First-principles data

When Pd₁₀CdGaAs₂ (Pmmm) (under biaxial strain of -0.5% in the (100) plane) is calculated with GGA-PBEsol, the computed electronic band gap is 0.0 eV.